When Mo<sub>2</sub>Te<sub>3</sub> (P2<sub>1</sub>/m) is calculated with r2SCAN+rVV10, the largest atomic moment is 0.64 μB, the magnetisation is 0.00 T, the size of the spin polarisation at Fermi level is 0.00 % and the lead of parallel spins over the best other order is -23 meV per magnetic atom.
When C<sub>8</sub>HS (P1) is calculated with r2SCAN+rVV10, the density is 1.99 g/cm³, the energy above competing phases is 32 meV/atom and the cohesive energy is 6.71 eV/atom.
We ran r2SCAN+U on CoNi<sub>2</sub>MgO<sub>6</sub> (R3) and found that its bulk modulus is 198 GPa.
When WIrO<sub>5</sub> (P2<sub>1</sub>/c) is calculated with r2SCAN+rVV10, the volume is 11.9 Å³ per atom.
When Cr<sub>3</sub>Ti<sub>2</sub>HfGe<sub>3</sub> (Amm2) is calculated with PBEsol, the net moment is 0.40 μB per atom.
When Sn<sub>2</sub>YS<sub>3</sub>Cl (Cm) is calculated with HSE06, the calculated least direct gap is 2.31 eV and the calculated band gap with spin-orbit coupling is 2.03 eV.
We ran r2SCAN+rVV10 on vanadium monotelluride (P4/nmm) and found that its density is 5.79 g/cm³, its energy above competing phases is 310 meV/atom and its cohesive energy is 4.02 eV/atom.
We ran r2SCAN on PbPdNd<sub>2</sub> (P2<sub>1</sub>/c) and found that its density is 9.05 g/cm³, its energy above competing phases is 40 meV/atom and its states at Fermi level is 0.63 per eV per atom.
When SnNi<sub>3</sub>Te<sub>4</sub> (P-3m1) is calculated with r2SCAN+rVV10, the volume is 21.2 Å³ per atom.
We ran r2SCAN on InMg<sub>3</sub>Sr (Fm-3m) and found that its density is 3.42 g/cm³, its energy above competing phases is 42 meV/atom, its cohesive energy is 2.08 eV/atom and its states at Fermi level is 0.36 per eV per atom.
We ran r2SCAN on RuAu<sub>2</sub>O<sub>5</sub> (P2<sub>1</sub>/c) and found that its energy of formation is -0.48 eV per atom.
We ran r2SCAN+rVV10 on magnesium selenide (I4<sub>1</sub>md) and found that its net moment is 0.00 μB per atom.
When Be<sub>2</sub>MgO<sub>3</sub> (P6<sub>1</sub>) is calculated with r2SCAN, the density is 2.95 g/cm³ and the cohesive energy is 5.85 eV/atom.
We ran r2SCAN on the (001) surface of CaCo3O6 (Cmcm) and found that its surface energy is 1.18 J/m².
We ran r2SCAN on Cr<sub>2</sub>GeO<sub>5</sub> (C2/c) and found that its bulk modulus is 209 GPa.
When the (210) Fe<sub>4</sub>ScSi<sub>2</sub> surface (Pnnm) is calculated with r2SCAN, the surface energy is 2.27 J/m².
When ZrO2 (P-62m) is calculated with HSE06, the calculated band gap is 3.22 eV. Experimentally, ZrO2 (phase not stated) has a band gap of 5.8 eV.
We ran r2SCAN on Fe<sub>5</sub>V<sub>12</sub>B<sub>2</sub> (Amm2) and found that its energy of formation is -0.26 eV per atom.
We ran HSE06 on MoVO<sub>5</sub>F (P1) and found that its calculated least direct gap is 3.47 eV.
We ran r2SCAN+U on Fe<sub>2</sub>LaSrHO<sub>5</sub> (P4/mmm) and found that its largest atomic moment is 3.71 μB, its magnetisation is 0.00 T and its lead of parallel spins over the best other order is -388 meV per magnetic atom.
When Mg<sub>6</sub>Li<sub>3</sub>Sb<sub>3</sub>N<sub>2</sub> (P-3m1) is calculated with r2SCAN+rVV10, the shear modulus is 29 GPa and the Young's modulus is 71 GPa.
When Ga<sub>6</sub>Mn<sub>2</sub>P (I4/mcm) (non-spin-polarized) is calculated with r2SCAN, the energy of formation is 0.10 eV per atom.
When AlScMgSiN<sub>4</sub> (Pc) is calculated with HSE06, the calculated band gap is 4.67 eV.
We ran r2SCAN+rVV10 on BiGa2O5 (Pnma) and found that its density is 7.75 g/cm³, its energy above competing phases is 70 meV/atom, its cohesive energy is 4.57 eV/atom and its states at Fermi level is 0.27 per eV per atom.